{"compound": "Ag2FeS4Si", "space_group": "Pc", "system": "In substitutional on Si, 1 in 4", "method": "DFT-HSE06", "computed gap between filled and empty levels [eV]": 1.519, "net spin moment of the cell [μB]": 17, "largest spin moment on one atom [μB]": 3.867}
{"compound": "Ge2SiTi3", "space_group": "P63/mmc", "method": "HISS", "density of states within about 0.4 eV of the Fermi level [states/eV per atom]": 0.213}
{"compound": "MgYPd", "space_group": "P-62m", "system": "(10-10) surface, 6.4 Å film", "method": "r2SCAN+D3(BJ)-ATM", "density of states within about 0.2 eV of the Fermi level [states/eV per atom]": 0.779}
{"compound": "Ca5Pb3", "space_group": "P63/mcm", "method": "DFT-PBEsol", "volume [Å³ per atom]": 32.1}
{"compound": "AsGa3InP3", "space_group": "Pm", "system": "neutral P on the In site, 32-atom cell, from the pure elements", "method": "PET-OMat-S (machine-learned potential)", "defect formation energy [eV]": 2.02}
{"compound": "KICl2", "space_group": "R-3m", "system": "Te substituting for I, 1 in 7", "method": "DFT-r2SCAN", "net spin moment of the cell [μB]": 1, "largest spin moment on one atom [μB]": 0.463}
{"compound": "Cu3Te4Zn", "space_group": "P-43m", "system": "neutral O interstitial defect, 32-atom cell", "method": "DFT-PBEsol", "density of states within about 0.4 eV of the Fermi level [states/eV per atom]": 0.501}
{"compound": "GaIr3Si4Y2", "space_group": "C222", "method": "HSE12", "density of states within about 0.4 eV of the Fermi level [states/eV per atom]": 0.343}
{"compound": "CaNi8", "space_group": "I4/mmm", "system": "neutral O interstitial defect, 27-atom cell, Ca-rich", "method": "DFT-PBEsol", "defect formation energy [eV]": -1.81}
{"compound": "B2IrNi3", "system": "(100) film, about 11 Å thick ({111} on the underlying cubic axes), with Co for the outermost Ir", "method": "DFT-PBEsol", "work function [eV]": 4.74}
{"compound": "Cd5S2Se2Te", "space_group": "Cm", "system": "(010) surface, 6.4 Å film", "method": "r2SCAN+SOC", "remark": "doubtful: it includes the strain energy of another functional's geometry", "surface energy [J/m²]": 0.39}
{"compound": "CoAsO4", "space_group": "C2/m", "method": "DFT (LDA)", "remark": "doubtful: it includes the strain energy of another functional's geometry", "energy of formation [eV per atom]": -1.31}